First-principles data

Within r²SCAN+rVV10, As3 Cr2 Y1 (Cmcm) is found to have a maximum local moment m_max of 2.83 μ_B, a magnetization of 0.03 T, an absolute DOS spin polarization at EF of 66 % and a lowest energy among non-FM spin configurations, referenced to FM of -118 meV per magnetic atom.

Co1 Ni2 P1 (I-4) was studied in r²SCAN+rVV10, where its E_form equals -0.39 eV/atom.

monoclinic molybdenum dioxide was studied in DFT-r2SCAN, where its theoretical density equals 6.47 g/cm³, its energy above the convex hull of competing phases equals -56 meV atom⁻¹, its energy of cohesion equals 5.88 eV/atom and its DOS at EF equals 0.16 per eV per atom. In experiments on it, the density is 6470 kg/m³, or 6.47 g/cm³ (298 K) and the cohesive energy is 6.03 eV per atom (atomization enthalpy at 298 K, from measured heats, thermochemical cycle).

Gd1 O4 Ru1(110) (Pca21) was studied in DFT-r2SCAN, where its surface energy γ equals 0.86 J m-2.

B5 C1 Si1 (Cm) was studied in DFT-r2SCAN, where its bulk modulus K equals 213 GPa.

Mg2 O4 Pb1 (Imma) was studied in DFT-r2SCAN, where its theoretical density equals 6.16 g/cm³, its energy above the convex hull of competing phases equals 38 meV atom⁻¹ and its energy of cohesion equals 4.61 eV/atom.

O11 Ta12 (P4/mmm) was studied in DFT-r2SCAN, where its theoretical density equals 13.20 g/cm³, its energy above the convex hull of competing phases equals 82 meV atom⁻¹, its energy of cohesion equals 7.52 eV/atom and its DOS at EF equals 0.29 per eV per atom.

H1 Mn3 Ni1 (P-4m2) was studied in DFT-r2SCAN, where its G-modulus equals 49 GPa and its Young's modulus of elasticity equals 127 GPa.

Within r²SCAN+rVV10, F8 Se1 Ti1 (P212121) is found to have a calculated minimum direct energy gap of 4.65 eV.

Within r²SCAN+rVV10, Pt3CTe (P21) is found to have an atomic volume of 17.5 Å³/atom.

Ba3 Ca1 O8 Si2 (P-3m1) was studied in DFT-r2SCAN, where its bulk modulus K equals 91 GPa.

Within r²SCAN+rVV10, Sn5 Te4 (Cm) is found to have a theoretical density of 6.31 g/cm³, an energy above the convex hull of competing phases of 11 meV atom⁻¹, an energy of cohesion of 3.28 eV/atom and a DOS at EF of 0.02 per eV per atom.

C2 W1 Zr1 (P4/mmm) was studied in DFT-r2SCAN, where its G-modulus equals 201 GPa and its Young's modulus of elasticity equals 492 GPa.

Within r²SCAN+DMFT at 600 K with a fixed double counting, paramagnetic, Mo7 O24 Sr9 (R-3) (double counting: fixed, bands: r2scan, kelvin: 600) is found to have a charge gap of the paramagnetic DMFT solution of 0.0 eV, a largest dynamically screened local magnetic moment along a single axis in the paramagnetic phase (DMFT) of 1.40 μ_B and a largest instantaneous local magnetic moment along one axis from DMFT of 2.06 μ_B.

Within r²SCAN+U, BaPbCr2O5 (P2) is found to have a theoretical density of 6.44 g/cm³ and an energy above the convex hull of competing phases of 16 meV atom⁻¹.

Within DFT-r2SCAN, Mg1 Mn3 O4 (P-43m) is found to have a maximum local moment m_max of 3.91 μ_B, a magnetization of 0.00 T and a lowest energy among non-FM spin configurations, referenced to FM of -220 meV per magnetic atom.

Within PBEsol+DMFT at 600 K with a fixed double counting, Cu1 Rh4 (R-3m) is found to have a spectral weight on magnetic ions normalised to the total at the poorer edge of the DMFT energy gap, assigned 0 if there is no gap or a broad band sets it of 0.00 %.

Within r²SCAN+U, Li3Fe2O5 (Cc) is found to have an E_form of -1.88 eV/atom.

Ac1 Ir1 P1 (P213) was studied in DFT-r2SCAN, where its theoretical density equals 11.26 g/cm³, its energy above the convex hull of competing phases equals 1 meV atom⁻¹, its energy of cohesion equals 5.94 eV/atom and its DOS at EF equals 0.47 per eV per atom.

Within DFT-r2SCAN, aluminium tantalate (AlTaO4) (Pbcn) is found to have a bulk modulus K of 262 GPa.

Within DFT-r2SCAN, Al3 Mn2 (P4132) is found to have an atomic volume of 14.0 Å³/atom.

Ba2(AsO4)F (C2/m) was studied in DFT-r2SCAN, where its theoretical density equals 5.37 g/cm³, its energy above the convex hull of competing phases equals 85 meV atom⁻¹ and its energy of cohesion equals 5.15 eV/atom.

Ge2Te3 (P-31m) was studied in r²SCAN+rVV10, where its E_form equals -0.02 eV/atom.

Within DFT-PBEsol, Co1 Ga2 Li1 Ni4 (R-3m) is found to have a calculated bandgap of 0.00 eV.